[optB88-vdW//rev-vdW-DF2] Mo(acac)3 adsorbed on Mo(110) precovered with 8.0 CO per nm², 1.75 nm² cell, acac: acetylacetonate (remark: the same calculation in rev-vdW-DF2 missed its lab check on clean surfaces): binding energy to the surface (negative if bound) = -3.37 eV, change in adsorption energy relative to the clean surface (positive = weaker binding) = 3.13 eV
[RPBE//rev-vdW-DF2] Rh(Me-amd)(CO)2 adsorbed on Rh(111) precovered with 1.9 Me-amd per nm², 1.57 nm² cell, Me-amd: N,N'-dimethylacetamidinate (remark: the same calculation in rev-vdW-DF2 missed its lab check on clean surfaces): binding energy to the surface (negative if bound) = -0.01 eV